1. Cd1 Ge2 I6 in P3̄m1, under +2.25% shear between [112̄0] and [11̄00]: rev-vdW-DF2 hole eff. mass (directional harmonic avg.) 1.067 mₑ, E(ε) − E(0) 0.788 meV atom⁻¹, shearing stress (τ) 0.304 GPa
2. H2 Hg1 O4 Sn1 in Pmc2₁: r2SCAN meta-GGA hole eff. mass (directional harmonic avg.) 2.418 mₑ
3. zinc-blende Si₀.₅Ge₀.₅, -1% uniaxial strain parallel to [111]: DFT-LDA hole eff. mass (directional harmonic avg.) 0.141 mₑ, E(ε) − E(0) 1.140 meV atom⁻¹, axial stress under uniaxial loading (tensile positive) -1.777 GPa
4. ordered Cs₀.₅Na₀.₅F in P4/mmm: DFT (PBE) (remark: doubtful) hole eff. mass (directional harmonic avg.) 1.512 mₑ
5. FeSi-type OsSi: r2SCAN meta-GGA hole eff. mass (directional harmonic avg.) 0.969 mₑ
6. Na2 O4 Sn1 Sr1 in P6̄m2: DFT (PBE) hole eff. mass (directional harmonic avg.) 2.818 mₑ
7. Ba1 Li2 Mg1 O8 P2 in P3̄: DFT (PBE) (remark: doubtful) hole eff. mass (directional harmonic avg.) 3.106 mₑ
8. ordered Sc₀.₅In₀.₅N in R3̄m: LAK hole eff. mass (directional harmonic avg.) 0.448 mₑ
9. As2 O8 Pb3 in C2: r2SCAN meta-GGA (remark: doubtful) hole eff. mass (directional harmonic avg.) 2.122 mₑ
10. Cl1 La4 O4 P1 in C2/m: DFT (PBE) (remark: doubtful) hole eff. mass (directional harmonic avg.) 0.666 mₑ
11. Cu2 In1 O4 Sc1 in P2/m, +0.5% (001) biaxial strain: DFT (PBE) (remark: doubtful) hole eff. mass (directional harmonic avg.) 4.040 mₑ
12. InGa3Te4 in P3m1: DFT-LDA (remark: doubtful: the gap is so narrow that the bands may be inverted) hole eff. mass (directional harmonic avg.) 0.095 mₑ